First-principles data

Crystal  Symmetry  System  Theory  Result
Co5NiS8  F-43m  Au substituting for Ni, 1 in 4  DFT-PBEsol  substitutional energy 1.34 eV
SnTaVS6  Cm  ultrathin sheet, layer count 2  DFT (LDA)  average DOS within approximately ±0.2 eV of the Fermi level 0.495 states/eV per atom; spin polarisation of the electronic states near the Fermi level 47.05 %; largest atomic spin magnetic moment 1.274 Bohr magnetons